formula, system, method, remark, NQCC C_Q for ¹⁷O [MHz], EFG asymmetry parameter η
low-density non-crystalline InGaZnO₄ (mass density 4.75 g/cm³), "O atom (bonded to 2 In and 1 Zn; 3.23 Å from the defect) at an O vacancy (charge +2; the missing O was bonded to 3 In; nearest metals In at 2.3 Å, In at 2.5 Å, In at 2.7 Å, Ga at 3.2 Å and Ga at 3.6 Å)", r2SCAN, such values missed their lab check; a learned potential made the glass, 5.85, 0.52